Simulation summary

Task: estimate the DFT (PBEsol) result for AlPO₄ (I4̄, no. 82).
Answer: CBM effective mass 0.56 m_e

Q: What does DFT (PBEsol) give for Na6LiAgS4 (C2/m)?
A: The CBM effective mass is 0.35 m_e.

Task: estimate the PBE+D3 result for CdHgZn₂S₄ (P3m1, no. 156).
Answer: CBM effective mass 0.12 m_e

Task: estimate the GLLB-SC result for zinc-blende AlP ((110) plane strained biaxially by -0.8%) (remark: doubtful).
Answer: CBM effective mass 0.35 m_e

Q: What does DFT (PBE) give for MgHfO₃ (R3m, no. 160)?
A: The CBM effective mass is 0.40 m_e.

Q: What does DFT (PBEsol) give for KF (Fm3̄m, no. 225) (uniaxial strain ε = -1% along [001])?
A: The CBM effective mass is 0.54 m_e.

Q: What does vdW-DF-cx give for Hf₂S₃Se (Cm, no. 8) (remark: doubtful: the gap is so narrow that the bands may be inverted)?
A: The CBM effective mass is 1.90 m_e.

Q: What does r2SCAN meta-GGA give for Li4VCO6 (C2) (remark: doubtful)?
A: The CBM effective mass is 9.22 m_e.

Q: What does GLLB-SC give for In₃AlP₃As (P3m1, no. 156) (uniaxial strain ε = -0.75% along [0001])?
A: The CBM effective mass is 0.11 m_e.

Q: What does DFT (PBE) give for NaAuO (Cmme, no. 67)?
A: The CBM effective mass is 0.89 m_e.

Q: What does DFT (PBE) give for NaLiSb₂Se₄ (Pmm2, no. 25) (uniaxial strain ε = -1% along [001]) (remark: doubtful: the gap is so narrow that the bands may be inverted)?
A: The CBM effective mass is 0.06 m_e.

Task: estimate the r2SCAN+rVV10 result for BaAl2HfO6 (R32).
Answer: CBM effective mass 0.61 m_e